MS0 gives CuAgIn (Cc) (remark: doubtful: the cell and its end members may not have kept one structure) an energy relative to the composition-weighted average of Ag2In and Cu2In in their C2/c forms of 16.54 meV atom⁻¹.